Q: What does GGA-PBEsol give for Bi2AlS4I (space group C2/m) (+1% biaxial strain in the (001) plane)?
A: The median energy of the optical transitions is 3.745 eV, the energy relative to the unstrained cell is 1.211 meV/atom and the mean in-plane stress, positive in tension is 0.796 GPa.

Task: estimate the rev-vdW-DF2 result for CrS2 (space group Fmm2).
Answer: median energy of the optical transitions 2.820 eV

Q: What does HSE give for tetragonal calcium hydride fluoride (space group P4₂22, no. 93)?
A: The median energy of the optical transitions is 10.63 eV and the energy relative to the F-43m order is -8.932 meV/atom.

Q: What does r²SCAN give for tetragonal Ag₂Li₂TiS₄ (space group I4̄2m, no. 121) (+2% uniaxial strain parallel to [001])?
A: The median energy of the optical transitions is 4.542 eV, the energy relative to the unstrained cell is 0.679 meV/atom and the uniaxial stress, positive in tension is 0.582 GPa.

Q: What does r²SCAN give for double perovskite Ba₂MgMoO₆?
A: The median energy of the optical transitions is 8.170 eV.

Q: What does GGA-PBEsol give for triclinic Cd₄Hf₃SnO₁₂ (space group P1̄, no. 2) (+3% uniaxial strain parallel to [001])?
A: The median energy of the optical transitions is 7.254 eV, the energy relative to the unstrained cell is 7.835 meV/atom and the uniaxial stress, positive in tension is 6.906 GPa.

Q: What does LDA give for zinc-blende magnesium telluride (-3% uniaxial strain parallel to [111])?
A: The median energy of the optical transitions is 4.854 eV, the energy relative to the unstrained cell is 4.065 meV/atom and the uniaxial stress, positive in tension is -1.290 GPa.

Task: estimate the GGA-PBEsol result for monoclinic LaAlSe₂ (space group Cm, no. 8) (P = 6 GPa).
Answer: median energy of the optical transitions 2.166 eV

Task: estimate the TASK result for trigonal BaTiAs₂O₈ (space group P3̄, no. 147).
Answer: median energy of the optical transitions 9.787 eV

Task: estimate the r2SCAN+rVV10 result for monoclinic Pb₂HgO₂Cl₂ (space group C2/m, no. 12) (+1.2% isotropic strain within the (010) plane).
Answer: median energy of the optical transitions 6.622 eV, energy relative to the unstrained cell 0.772 meV/atom and mean in-plane stress, positive in tension 0.612 GPa

Task: estimate the mBJ result for trigonal SrBi₂O₆ (space group P3̄1m, no. 162) (+3% uniaxial strain parallel to [112̄0]).
Answer: median energy of the optical transitions 7.770 eV

Q: What does r²SCAN give for monoclinic AgAlGeS₄ (space group C2, no. 5)?
A: The median energy of the optical transitions is 6.265 eV and the energy relative to the I-4 order is 51.26 meV/atom.

Task: estimate the MS-B86bl result for MoO3-II (space group P21/m) (-1.5% biaxial strain in the (001) plane, other dimensions held).
Answer: median energy of the optical transitions 5.633 eV

Task: estimate the mTASK result for orthorhombic cesium lead triiodide (space group Cmcm, no. 63) (+1.6% isotropic strain within the (001) plane).
Answer: median energy of the optical transitions 6.321 eV

Task: estimate the GGA-PBEsol result for monoclinic Sr₃MoO₆ (space group C2/m, no. 12) (P = 20 GPa).
Answer: median energy of the optical transitions 8.083 eV

Task: estimate the HSE result for rhombohedral AuRhO₂ (space group R3̄m, no. 166) (shear strain of +3.6% between the [11̄00] and [0001] directions).
Answer: median energy of the optical transitions 5.434 eV, energy relative to the unstrained cell 1.799 meV/atom and shear stress 1.270 GPa